- YNiGa3Ge (yttrium nickel gallium germanide) (I4mm, tetragonal): RPA on RPBE's orbitals, for r2SCAN's lowest face RPA surface energy 1.26 J m-2
- LuCoC2 (lutetium cobalt carbide) (Amm2, orthorhombic): RPA on RPBE's orbitals, for r2SCAN's lowest face RPA surface energy 1.84 J m-2
- MnAlSi (manganese aluminum silicide) (I4mm, tetragonal): RPA on RPBE's orbitals, for r2SCAN's lowest face RPA surface energy 2.06 J m-2
- intermetallic Cu3Ga (P6_3/mmc, hexagonal): RPA on RPBE's orbitals, for r2SCAN+rVV10's lowest face RPA surface energy 1.44 J m-2